Simulation summary

amorphous In$_{2}$O$_{3}$ with an amorphous HfO$_{2}$ overlayer, O atom (bonded to 4 In at 2.16 to 2.27 Å; 2.8 Å from the defect's centre; 4.8 Å into the amorphous In2O3 from the interface) at an O vacancy with added 2 F (charge 0; 5.5 Å into the amorphous In2O3 from the interface) in a stack / PBEsol ΔSCF on HSE06 geometries (remark: atoms' shifts narrowly missed their lab check; one small model of the interface; includes a wider rearrangement of the stack) / O 1s core-level shift with respect to the mean binding energy in the interior of a-In$_{2}$O$_{3}$ without the defect: 0.56 eV / initial-state part of ΔE$_{B}$(O 1s) w.r.t. the mean E$_{B}$ of interior sites in amorphous In$_{2}$O$_{3}$ with the defect absent: 0.65 eV / total minus initial-state O 1s BE shift, both measured from the mean line inside the amorphous In$_{2}$O$_{3}$ with the defect absent: -0.09 eV
sapphire (Al$_{2}$O$_{3}$), fluorine–zinc complex (F$_{\mathrm{O}}$–Zn$_{\mathrm{Al}}$), in its lowest form at each charge / HSEsol (remark: not checked against measurements) / lowest principal elastic dipole moment at charge -2 and E$_{F}$ = E$_{v}$ (positive sign: defect expands the lattice): 4.8 eV / middle principal elastic dipole moment at charge -2, Fermi level at VBM (sign convention: positive expands the crystal): 24.1 eV / highest elastic dipole principal value for the defect with charge -2, Fermi level at the top of the valence band (expansion positive): 28.6 eV
HfO$_{4}$Zr [Pc], nitrogen–titanium complex (N$_{\mathrm{O}}$–Ti$_{\mathrm{Hf}}$), polar orthorhombic phase, Hf and Zr in alternate (001) planes, charge +1, at a 3-fold site of O, C1 symmetry, local vibrational mode: the only one, mainly a stretch of O-N / r²SCAN (remark: its lab check passed, but had no case like this; may lie within the host's longitudinal optical band) / harm. freq.: 825 cm^-1 / harmonic vibrational frequency with the defect's ¹⁴N replaced by ¹⁵N: 811 cm^-1 / harmonic wavenumber after ¹⁶O → ¹⁸O isotopic substitution of one oxygen atom 1.50 Å from the defect's nitrogen: 809 cm^-1
a-GaZnO (Ga:Zn = 5:1), O atom (bonded to 4 Ga; 3.43 Å from the defect) at interstitial H (charge +1; as a hydroxyl; nearest metals Ga at 2.3 Å, Ga at 2.8 Å, Ga at 2.9 Å, Zn at 2.9 Å and Ga at 3.1 Å) / r²SCAN (remark: not checked against measurements; a learned potential made the glass; without the cell's charged background, about 0.2 eV higher per unit of positive charge; with the core hole its sign may differ) / initial-state ΔBE(O 1s) vs. the O mean in the defect-free film: 0.75 eV / initial-state chemical shift of the O 1s XPS binding energy from the same atom's defect-free value: -0.10 eV
a-InZnO (In:Zn = 1:3), O atom (bonded to 1 In and 4 Zn; 3.30 Å from the defect) at an O vacancy with one H 2.2 Å away (charge -1; as H on metal; the missing O was bonded to 1 In and 3 Zn; the metals nearest to the vacant site are Zn at 1.6 Å, In at 1.9 Å, Zn at 2.1 Å, Zn at 2.2 Å and Zn at 3.2 Å) / HSE06 on r²SCAN geometries (remark: such values missed their lab check; a learned potential made the glass; the structure isn't a minimum in HSE06; it may ionize in a larger cell; metals trap two of the electrons, and in HSE06 such forms are almost never as stable as charge +1) / C_Q (e²qQ/h) of ¹⁷O: 1.92 MHz
reactant complex of the gas-phase oxygen transfer Cu(hfac) + N2O → CuO(hfac) + N2, singlet; hfac: hexafluoroacetylacetonate / ωB97X-D3(BJ) / ΔS with respect to the free reactants at 298 K and 1 bar: -138.1 J/(mol K) / r(Cu–N) for the extra bond linking the two reactants: 1.90 angstrom / Mayer bond order for the additional inter-reactant Cu-N bond: 0.38 / net Hirshfeld charge on the first reactant moiety: -0.08 e
gas-phase dissociation PMe2(NEt2) → PMe(NEt2) + CH3 / CCSD(T)//ωB97X-D3(BJ) (remark: not checked against measurements) / D_0: 2.93 eV
amorphous SiO$_{2}$ with an amorphous HfO$_{2}$ overlayer, Hf atom (bonded to 7 O at 2.04 to 2.29 Å; bonded to the added O; 3.1 Å into the amorphous HfO2 from the interface) at interstitial O (charge -2; 1.1 Å into the amorphous HfO2 from the interface) in a stack / PBEsol ΔSCF on HSE06 geometries (remark: atoms' shifts narrowly missed their lab check; one small model of the interface; the frozen core made Hf's shifts 21% too large in test molecules) / ΔBE (Hf 4f, same atom, with defect minus without): -0.83 eV / Hf 4f ΔBE, initial-state part (with defect minus without, same atom): -0.89 eV / ΔE$_{B}$^final(Hf 4f), screening term only, vs. the same atom without the defect: 0.06 eV